Simulation summary

With GGA-PBE, we obtain for Mg14SiPb (Amm2) a cell volume per atom of 22.6 Å³/atom.
Calculations on Ge3Si (P-4m2) (-0.75% uniaxial strain along [100]) with Tersoff (force field) yield a cell volume per atom of 21.8 Å³/atom.
Calculations on SnZnO2 (P3m1) with vdW-DF-cx yield a cell volume per atom of 15.0 Å³/atom.
With SevenNet-0 (machine-learned potential), we obtain for Ba3Sn3SiGe2 (R32) a cell volume per atom of 32.8 Å³/atom.
With GGA-PBE, we obtain for La4HfTi3O14 (R-3m) a cell volume per atom of 13.4 Å³/atom.
With MACE-MPA-0 (machine-learned potential), we obtain for Pb2BiTaO6 (R-3) (+1% uniaxial deformation along [11-20]) a cell volume per atom of 15.7 Å³/atom.
With GGA-PBEsol, we obtain for Ta2WCN2 (Pm) (+3.6% uniaxial deformation along [001]) a cell volume per atom of 11.4 Å³/atom.
Calculations on NbMoN2 (R-3m) with PET-OMat-S (machine-learned potential) yield a cell volume per atom of 10.6 Å³/atom.